Computed values

According to G0W0@r2SCAN (with r2SCAN's spin-orbit coupling added), In7GaO12 (space group C2/c) has a computed min. direct gap (G0W0, incl. SOC) of 2.99 eV and a computed energy of the minimum direct gap above Eg in G₀W₀ with SO coupling of 0.04 eV.
According to G0W0@r2SCAN (with r2SCAN's spin-orbit coupling added), GaTlTe₂ (space group No. 140) has a computed min. direct gap (G0W0, incl. SOC) of 1.06 eV and a computed energy of the minimum direct gap above Eg in G₀W₀ with SO coupling of 0.00 eV.